{"compound": "monoclinic ZrGe2Si3N8", "space_group": "Pm, No. 6", "method": "r²SCAN", "mean electron mass [electron masses]": 0.61}